Task: estimate the MS0 result for MgZn3Se2Te2 in Cm.
Answer: direction-averaged hole mass m_h (harmonic mean) 0.281 m_e

Task: estimate the mTASK result for Ti2Pt2GeSi in P-4m2.
Answer: direction-averaged hole mass m_h (harmonic mean) 0.612 m_e

Task: estimate the r2SCAN result for Y4N2S2Se in C2/m.
Answer: direction-averaged hole mass m_h (harmonic mean) 0.629 m_e

Task: estimate the WC result for CsLiCdO2 in P3m1.
Answer: direction-averaged hole mass m_h (harmonic mean) 1.385 m_e